Simulation summary

Ca2AgTaO6 (space group P2_1/m) was studied in r²SCAN, where its calculated bandgap energy equals 0.8 eV.
Within HSE, CsNaLu2Te4 (space group P6_3/mmc) is found to have a calculated bandgap energy of 1.9 eV.
Within HSE, Ba6NiGe14Si9O54 (space group P3) is found to have a calculated bandgap energy of 3.2 eV.
Within HSE, Ti3WP2O12 (space group R-3c) is found to have a calculated bandgap energy of 2.9 eV.
Within r²SCAN, Cs3ZrNbAs4 (space group P2_12_12_1) is found to have a calculated bandgap energy of 0.7 eV.
Ge3Mo4N3 (space group P6_3/mcm) was studied in r²SCAN, where its calculated bandgap energy equals 0.0 eV.
MgZn2Cl6 (space group Pmmn) was studied in HSE, where its calculated bandgap energy equals 5.6 eV.
Within HSE, tetragonal Sr2MgTeO6 is found to have a calculated bandgap energy of 4.6 eV.